Computed values

CoPd3 (I4/mmm) / r²SCAN / lowest optical phonon frequency at Γ (imaginary shown as negative) 120.1 cm^-1
rhombohedral LiCNS (R3m) / PET-OMAD-S (machine-learned potential) / lowest optical phonon frequency at Γ (imaginary shown as negative) 103.4 cm^-1
PbBiVO5 (P-1) / PBEsol / lowest optical phonon frequency at Γ (imaginary shown as negative) 42.29 cm^-1 / mean electronic dielectric constant ε∞ 5.370 / n_avg (long-wavelength limit, mean over directions) 2.317
tetragonal CsRbSe (P4₂/mmc) / r²SCAN / lowest optical phonon frequency at Γ (imaginary shown as negative) 41.75 cm^-1
RaMg2TeS2 (Immm), on the lattice of RaMg2SeS2 / PBEsol / lowest optical phonon frequency at Γ (imaginary shown as negative) 34.61 cm^-1
hexagonal Nb₃GaC₂ (P6₃/mmc) / PBEsol / lowest optical phonon frequency at Γ (imaginary shown as negative) 63.94 cm^-1 / phonon resistivity ρph perpendicular to c at T = 300 K 41.35 uOhm cm / c-axis ρe-ph at 300 K 80.26 uOhm cm / total EPC strength λ 0.439 / electron mean free path λ (300 K) 5.667 nm
tetragonal V₂NiSi (P4/mmm) / HSE06 / lowest optical phonon frequency at Γ (imaginary shown as negative) 173.1 cm^-1
orthorhombic Cs₂HgIBr₃ (Immm) / LDA / lowest optical phonon frequency at Γ (imaginary shown as negative) 10.11 cm^-1